Ca3Ag3AsP2 (P3) was studied in LDA (remark: doubtful: it includes the strain energy of another functional's geometry), where its relative energy vs. the P-62m ordering with 67% heteroatomic pairs equals 1.704 meV per atom.